Computed values

| Compound | Space group | Theory | Shear modulus [GPa] | Young's modulus [GPa] |
|---|---|---|---|---|
| Ga3SiCN3 | Pmn21 | r2SCAN+rVV10 | 132 | 328 |